| formula | space group | system | method | remark | result |
|---|---|---|---|---|---|
| CoPdNi | C2/m | (100) surface, 5.3 Å film | HISS | - | net spin moment 1.21 μB per atom |
| tetragonal Ru$_{4}$Zn$_{2}$SnGe | P4/mmm, no. 123 | neutral germanium-on-zinc antisite defect (8-fold site), 32-atom supercell | r2SCAN meta-GGA | - | electronic DOS in a window of about ±0.4 eV centered on the Fermi energy 0.794 states/eV per atom |
| hexagonal Co$_{2}$Sn$_{3}$ | P6$_{3}$/mmc, no. 194 | - | PBEsol+DMFT | - | computed energy gap 0.00 eV |
| monoclinic Ba$_{2}$InTe$_{4}$ | P2$_{1}$/m, no. 11 | - | DFT-LDA | doubtful: it includes the strain energy of another functional's geometry | enthalpy of formation -1.09 eV per atom |
| ScNb2Al | P4/mmm | Mg substituting for Sc, 1 in 8 | r2SCAN+D3(BJ) | - | energy of substitution 0.70 eV |
| tetragonal AuSn$_{5}$Sb$_{4}$ | I4/mmm, no. 139 | - | optB88-vdW | doubtful: it includes the strain energy of another functional's geometry | enthalpy of formation 0.08 eV per atom |
| tetragonal HfTiMoCu(110) surface | P4mm, no. 99 | slab thickness = 9.1 Å | DFT-LDA | - | electronic DOS in a window of about ±0.2 eV centered on the Fermi energy 1.005 states/eV per atom |
| monoclinic La$_{3}$Cu$_{2}$Zn$_{7}$(100) surface | C2/m, no. 12 | slab thickness = 13.2 Å | DFT (PBEsol) | - | work function 3.25 eV |
| cubic Nb$_{6}$AlGa | Pm$\bar{3}$, no. 200 | neutral aluminum vacancy, 32-atom supercell, referenced to the pure elements | r2SCAN meta-GGA | - | defect formation enthalpy ΔH$_{f}$ 4.11 eV |
| cubic Ti$_{3}$Ga(111) surface | Pm$\bar{3}$m, no. 221 | slab thickness = 6.9 Å | DFT (PBEsol) | - | work function 4.26 eV |
| Pt2ZnGa2 | P4/mbm | (100) surface, 3.5 Å film | HSE06 hybrid DFT | doubtful: it includes the strain energy of another functional's geometry | surface formation energy 1.50 J/m2 |
| tetragonal AgCuAl$_{2}$Se$_{4}$(100) surface | I$\bar{4}$2m, no. 121 | slab thickness = 8.4 Å | HSE06 hybrid DFT | - | VBM depth below vacuum 6.16 eV |
| rhombohedral Ca$_{2}$LuSbO$_{6}$(11$\bar{2}$0) surface | R$\bar{3}$, no. 148 | slab thickness = 8.6 Å | r2SCAN+D4 | - | VBM depth below vacuum 5.97 eV |
| monoclinic ZrO$_{2}$(001) surface | P2$_{1}$/c, no. 14 | slab thickness = 5.2 Å | DFT (PBEsol) | - | average nearest-neighbor distance ⟨d$_{NN}$⟩ 1.986 Å; distance between the top and bottom atomic planes of the slab 4.469 Å; minimum interatomic distance 1.972 Å |
| tetragonal CaNi$_{4}$Sb$_{2}$(100) surface | P4$_{2}$/mnm, no. 136 | slab thickness = 7.5 Å | PBEsol+DMFT | - | largest paramagnetic-state d-shell local moment at long times 0.356 μB; largest instantaneous d-shell magnetic moment 1.001 μB; ratio of the quasiparticle effective mass to the band mass 1.682 |
| monoclinic SrAl$_{4}$O$_{7}$ | C2/c, no. 15 | arsenic atom occupying an oxygen lattice site (site 1 of 4), 1 in every 28 substituted | SCAN+rVV10 | doubtful: it includes the strain energy of another functional's geometry | energy of substitution 8.19 eV |
| rhombohedral BaLaTe$_{2}$ | R3m, no. 160 | neutral barium interstitial, 28-atom supercell, referenced to the pure elements | DFT (PBEsol) | - | defect formation enthalpy ΔH$_{f}$ 1.69 eV |
| tetragonal Sc$_{4}$AgZn(110) surface | P4/mmm, no. 123 | slab thickness = 9.2 Å | r2SCAN meta-GGA | - | average nearest-neighbor distance ⟨d$_{NN}$⟩ 2.837 Å; distance between the top and bottom atomic planes of the slab 6.864 Å; minimum interatomic distance 2.816 Å |
| tetragonal Zr$_{2}$TiSi$_{2}$ | P4/mbm, no. 127 | - | PET-OMAD-S (machine-learned potential) | - | G$_{Hill}$ 70.98 GPa; Hill-averaged Young's modulus 180.0 GPa; single-crystal elastic constant C11 209.5 GPa; single-crystal elastic constant C12 90.44 GPa; single-crystal elastic constant C13 97.58 GPa; single-crystal elastic constant C33 175.2 GPa |
| tetragonal Ti$_{4}$RhCo | P4/mmm, no. 123 | - | r2SCAN+rVV10 | - | net spin moment 0.08 μB per atom |
| tetragonal RuPd$_{2}$NiGe$_{2}$(001) surface | P4$_{2}$/nmc, no. 137 | slab thickness = 6.4 Å | r2SCAN meta-GGA | doubtful | electronic DOS in a window of about ±0.2 eV centered on the Fermi energy 1.103 states/eV per atom |
| tetragonal Co$_{2}$AgS$_{4}$ | I4$_{1}$/amd, no. 141 | lead atom occupying a silver lattice site, 1 in every 4 substituted | AM05 | doubtful: it includes the strain energy of another functional's geometry | energy of substitution 0.31 eV |
| monoclinic Ca$_{3}$Co$_{4}$Ga$_{2}$ | C2/m, no. 12 | - | r2SCAN+SOC | - | net spin moment 0.44 μB per atom |
| trigonal AgAl$_{5}$ | P$\bar{3}$m1, no. 164 | nickel atom occupying an aluminum lattice site (site 1 of 3), 1 in every 20 substituted | HSE12s | doubtful | electronic DOS in a window of about ±0.4 eV centered on the Fermi energy 0.274 states/eV per atom |